Calculated properties

rhombohedral Na2Cd3Se3S in R3m was studied in GGA-PBEsol, where its electron band mass equals 0.12 m_0.

monoclinic ScIn2AlN4 in Cm was studied in GGA-PBE, where its electron band mass equals 0.21 m_0.

Within GGA-PBEsol, rhombohedral Y2ScGaN4 in R3m is found to have an electron band mass of 0.29 m_0.

Within PBE+D3, rhombohedral Sb2S3 in R-3m (remark: doubtful: the gap is so narrow that the bands may be inverted) is found to have an electron band mass of 0.19 m_0.

Within r2SCAN+rVV10, rhombohedral CrCl3 in R-3 is found to have an electron band mass of 2.83 m_0.

Within GLLB-SC, a 2D sheet of monoclinic W2SSe3 in C2/m (2-layer) is found to have an electron band mass of 0.40 m_0.

monoclinic Ga4Al2P3Sb2As in Cm was studied in SCAN, where its electron band mass equals 0.08 m_0.

Within r2SCAN meta-GGA, a 2D sheet of monoclinic Sn2PtSSe5 in Cm (2-layer) (remark: doubtful) is found to have an electron band mass of 0.67 m_0.

Within GGA-PBE, monoclinic GaAl3N4 in Cm is found to have an electron band mass of 0.27 m_0.

Within r2SCAN+D4, a 2D sheet of rhombohedral BiSbTe3 in R-3m (2-layer) is found to have an electron band mass of 0.10 m_0.

A 2D sheet of monoclinic Ge2SeTe in P21/m (1 monolayer) was studied in rev-vdW-DF2 (remark: doubtful), where its electron band mass equals 0.36 m_0.

Within r2SCAN meta-GGA, a 2D sheet of rhombohedral InGaSeTe in R3m (2-layer) is found to have an electron band mass of 0.15 m_0.

MgCd3SSeTe2 in Pmm2 was studied in GGA-PBEsol, where its electron band mass equals 0.10 m_0.

monoclinic SnPbGe2Se3S in Cm was studied in optB86b-vdW, where its electron band mass equals 0.34 m_0.

Within PBE+D3(BJ), monoclinic Sb8TeSe4S7 in Pm is found to have an electron band mass of 0.32 m_0.

Within GGA-PBE, InAlS3 in R-3 is found to have an electron band mass of 0.13 m_0.